First-principles data

At the DFT-LDA level, the (100) surface of Zn5Se2Te3 [Imm2] (6.3 Å film) shows an E_vac − E_CBM of 3.6 eV. According to r2SCAN meta-GGA, the (100) surface plane of Ag2AlBSe4 [I-4] (film thickness 5.8 Å) has an E_vac − E_CBM of 4.3 eV. At the DFT (PBEsol) level, the (11-20) surface plane of ε-indium(III) sulfide (film thickness 13.1 Å) shows an E_vac − E_CBM of 5.7 eV. At the HSEsol level, the (100) surface plane of okayamalite (Ca2B2SiO7) (film thickness 7.1 Å) shows an E_vac − E_CBM of 1.0 eV. At the BEEF-vdW level, the (100) surface of In4GaAsSb4 [I-4m2] (9.0 Å film) shows an E_vac − E_CBM of 4.2 eV. At the HSE06 hybrid DFT level, the (100) surface plane of In3GaAl2N6 [C2] (film thickness 9.9 Å) shows an E_vac − E_CBM of 3.9 eV. According to rVV10, a sheet of UB2O6 [C2/c] (2 layers) has an E_vac − E_CBM of 5.8 eV. At the HSE06 hybrid DFT level, the (11-20) surface of GaAl4N2As3 [R3m] (5.5 Å film) (remark: doubtful: the cells may differ in a second way, such as a distortion that only some of them made, so their differences needn't come from the stated change) shows an E_vac − E_CBM of 4.3 eV. At the r2SCAN meta-GGA level, the (110) surface plane of cesium silver iron chloride double perovskite (film thickness 7.1 Å) (remark: not the ground state) shows an E_vac − E_CBM of 5.3 eV. According to r2SCAN meta-GGA, the (11-20) surface of InSbO3 [R3m] (11.9 Å film) (remark: doubtful: the cells may differ in a second way, such as a distortion that only some of them made, so their differences needn't come from the stated change) has an E_vac − E_CBM of 3.7 eV. At the HISS+SOC level, the (11-20) surface plane of SrSnTeO6 [P312] (film thickness 10.7 Å) shows an E_vac − E_CBM of 4.2 eV. According to r2SCAN meta-GGA, the (110) surface plane of BNbO4 [F-43m] (film thickness 5.4 Å) has an E_vac − E_CBM of 4.6 eV.